Crystal	Symmetry	System	Functional	Remark	Result
SnHfSiGeO7	P1	-	r2SCAN	-	one-third of the trace of the high-frequency dielectric tensor 3.961; directionally averaged long-wavelength refractive index 1.990
CsVTeSe2	P-1	-	MACE-MPA-0 (machine-learned potential)	-	polycrystalline shear modulus in the Voigt-Reuss-Hill approximation 4.18 GPa; VRH-averaged elastic modulus E 11.11 GPa; highest phonon frequency at q = 0 for the cell used in the calculation 280.8 cm⁻¹; polycrystalline Poisson's ratio ν (Hill average) 0.329; isotropic aggregate V_P 1.937 km s⁻¹; transverse acoustic velocity v_T in polycrystalline form 0.977 km s⁻¹
KF2	I4/mmm	-	PET-MAD-S 1.6 (machine-learned potential)	-	highest phonon frequency at q = 0 for the cell used in the calculation 458.4 cm⁻¹
Cs6OTeS	P3m1	-	optPBE-vdW	doubtful: the cell and its end members may not have kept one structure	ΔH_mix relative to Cs6OTe2 (P-3m1) and Cs6OS2 (P-3m1) 11.86 meV per atom
K2NiF4-type Rb2ZnF4	-	-	r2SCAN	-	average volume per atom 16.7 Å³ per atom
CsRbSnBrCl3I2	C2	-	HSE06	-	formation energy from the elements -1.39 eV/atom
Cs2RbAsF6	Fm-3m	-	HSE06	-	calculated E_g 5.75 eV
CrWCl4F2	P-1	-	PBEsol	-	total magnetic moment per atom 0.22 Bohr magnetons per atom
CdSiF6	R-3	-	PBEsol	-	average volume per atom 12.7 Å³ per atom
eta-AuSn4	Ccce	+1.6% uniaxial strain along [001]	HSE12s	-	electronic DOS in a window of about ±0.2 eV centered on the Fermi energy 0.401 states/eV per atom; strain energy per atom 1.234 meV per atom; axial stress under uniaxial loading (tensile positive) 1.059 GPa
GeBi2Se4	R-3m	-	rVV10	without LO-TO splitting	highest-frequency Γ mode without LO–TO splitting 173 cm⁻¹
TiPtNiAl	F-43m	-	HSE06	-	average volume per atom 13.8 Å³ per atom